crystal	symmetry	case	method	remark	result
single interstitial Co atom in a-Si4O5N2	-	charge -1 e, most stable site in each amorphous cell, cell-averaged	r²SCAN	a learned potential made the glass	Bader charge on the Co atom 0.35 e; total magnetization 2 Bohr magnetons
pristine MgO(100)	-	Co atom (bonded to 7 C) of intact adsorbed CoCp(CO)2, θ = 0.71 nm⁻²	r2SCAN on r2SCAN+rVV10 geometries	less sure, as electrons probably drifted into a level that the hole pulls down	Q_Bader of Co (final state, incl. core-hole charge) 0.47 e; ΔN_Bader of the adsorbate (core-hole state minus ground state, overestimates charge transfer) 0.20
bare (110)-oriented molybdenum surface	-	Co atom (in C5H5Co; bonded to 5 C, and to 4 Mo of the surface) of the adsorbed product of the step CoCp2 → Co(C5H5)* + C5H5*, θ = 0.89 nm⁻²	r2SCAN on r2SCAN+rVV10 geometries	the product may have lower forms	ground-state Bader charge of Co -0.15 e; Q_Bader of Co (final state, incl. core-hole charge) -0.14 e; ΔN_Bader of the adsorbate (core-hole state minus ground state, overestimates charge transfer) 0.96
extra Co atom in amorphous SiO2 with one OH group per six Si	-	q = 0, mean over supercells	r²SCAN	the glass is a bond-switching model; a saddle is unconfirmed	Bader atomic charge of Co at the TS of the hop 1.08 e; total magnetisation at the diffusion saddle point 3 Bohr magnetons; nearest-neighbour distance of Co at the migration saddle point 1.53 Å; strain energy of the glass at the transition state of migration 7.05 eV
hydroxylated (-111) surface of monoclinic HfO2 with 2.3 terminal and 2.3 bridging OH groups per nm²	-	Co atom (in C5H5Co; bonded to 5 C, and to 2 O of the surface) of the adsorbed product of the step O-H* + CoCp2 → O-Co(C5H5)* + CpH, θ = 0.76 nm⁻²	r2SCAN on r2SCAN+rVV10 geometries	the product may have lower forms; less sure, as electrons probably drifted into a level that the hole pulls down	Q_Bader of Co (final state, incl. core-hole charge) 0.75 e; Co atomic spin moment (core-hole state) 0.51 Bohr magnetons; ΔN_Bader of the adsorbate (core-hole state minus ground state, overestimates charge transfer) 0.46
an extra Co atom in amorphous silicon oxycarbide with 9% C and no H	-	charge +1, mean over cells	r²SCAN	the glass is a bond-switching model	Bader atomic charge of Co at the TS of the hop 0.85 e; total magnetisation at the diffusion saddle point 2 Bohr magnetons; nearest-neighbour distance of Co at the migration saddle point 2.08 Å; strain energy of the glass at the transition state of migration 0.49 eV
bare (111)-oriented aluminum surface	-	Co atom (in C11H10Co2O5; bonded to 4 C, and to 3 Al of the surface) of the adsorbed product of the step CCTBA → CO* + C11H10Co2O5* (CCTBA dissociates at its Co-C bond), θ = 0.91 nm⁻²	r2SCAN on r2SCAN+rVV10 geometries	the product may have lower forms	ground-state Bader charge of Co 0.19 e; Q_Bader of Co (final state, incl. core-hole charge) 0.20 e; ΔN_Bader of the adsorbate (core-hole state minus ground state, overestimates charge transfer) 0.74
bare Co(0001)	-	surface Co atom (bonded to 9 Co, and to Cl and Si of the adsorbate; 0.1 Å above the adsorbate-free surface's top heavy atom; one of 2 alike) beside the adsorbed product of the step SiCl4 → SiCl3* + Cl*, coverage 1.19 per nm²	r2SCAN on r2SCAN+rVV10 geometries	the product may have lower forms	ground-state Bader charge of Co 0.10 e; Q_Bader of Co (final state, incl. core-hole charge) -0.01 e; local spin magnetic moment on Co in the ground state 1.82 Bohr magnetons; Co atomic spin moment (core-hole state) 0.52 Bohr magnetons
CoSi2(111) (bare, Si-Co-Si termination)	-	surface Co atom (bonded to 7 Si, and to I of the adsorbate; 0.5 Å below the adsorbate-free surface's top heavy atom; one of 3 alike) beside intact adsorbed SiI4, θ = 0.91 nm⁻²	r2SCAN on r2SCAN+rVV10 geometries	at best metastable, as a reacted form is lower	ground-state Bader charge of Co -0.90 e; Q_Bader of Co (final state, incl. core-hole charge) -0.63 e
single interstitial Co atom in a-Ge2As3Se5	-	q = +1, mean over supercells	r²SCAN	a learned potential made the glass; the guest binds to a flaw of the glass in some cells	Bader charge of Co in the initial state of the migration 0.54 e; total magnetisation at the starting point of the migration path 2 Bohr magnetons; d_min(Co–X), X = any atom, migration initial state 2.38 Å; distortion energy of the amorphous matrix in the initial state of migration 0.39 eV
excess Co atom in BPSG with B:P:Si = 3:2:14	-	q = 0, mean over supercells	r²SCAN	the glass is a bond-switching model	Bader charge of Co in the initial state of the migration 1.39 e; total magnetisation at the starting point of the migration path 3 Bohr magnetons; d_min(Co–X), X = any atom, migration initial state 1.87 Å; distortion energy of the amorphous matrix in the initial state of migration 6.84 eV
orthorhombic Ni2Si (dinickel silicide)	No. 62	one excess Co atom, having replaced one Ni by kick-out, that Ni pushed off its site	r²SCAN	-	Bader charge on Co 0.01 e; local magnetic moment on Co 0.91 Bohr magnetons; trace of the relaxation volume tensor 17.7 Å3; minimum Co-Si distance 2.33 Å; minimum Co-Ni distance 2.56 Å
single interstitial Co atom in a-LaAlO3	-	charge +3 e, most stable site in each amorphous cell, cell-averaged	r²SCAN	a learned potential made the glass	Bader charge on the Co atom 1.52 e; total magnetization 3 Bohr magnetons